FeIn$_2$GaTe$_4$ [C2]
functional: HSE06
calculated E$_g$^dir: 0.66 eV

B2AsP [R3m]
functional: r2SCAN
formation energy: -0.3 eV atom⁻¹

BiSb [I4mm]
functional: r2SCAN
width of the photon-energy range with indefinite permittivity: 0.00 eV
chroma C*: 2
perceptual lightness L*: 92
colour coordinate a*: 0.00
b* (yellowness/blueness): 2
plasma energy (minimum over polarisation directions): 5.33 eV

Na7P5O16 [P1]
functional: r²SCAN+rVV10
formation energy: -2.4 eV atom⁻¹

Na2AuAs [Cmcm]
functional: HSE06
calculated VBM–CBM gap: 0.8 eV

LiTiAl6 [Fm-3m]
functional: r2SCAN
atomic volume: 16 Å3/atom

Th$_2$Sn [I4/mcm]
functional: r2SCAN
formation energy: -0.5 eV atom⁻¹

TlTcO$_4$ [Pnma]
functional: r²SCAN+rVV10
mass per unit volume: 6.12 g cm⁻³
signed distance to the hull of all other phases (positive above): -124 meV per atom
cohesive energy: 4.87 eV atom⁻¹